Simulation summary

We ran DFT (r2SCAN) on nickel at the Σ5 [001](310) symmetrical tilt grain boundary in fcc copper (solute in place of Cu, solute density per area 4.95 nm⁻²) (remark: the solute's site lies off the boundary plane) and found that its nearest-neighbour Ni–Cu spacing (minimum) is 2.42 Å, its net Bader charge of the Ni solute atom is -0.07 e and its solute-induced expansion normal to the boundary (relative to the clean boundary) is -0.03 Å.